- Cu3VS3Te [R3m, No. 160]: HSE electron effective mass m* 1.75 m_e
- Cd5OTe4 [I-4m2, No. 119], at 1.5 GPa: r²SCAN electron effective mass m* 0.09 m_e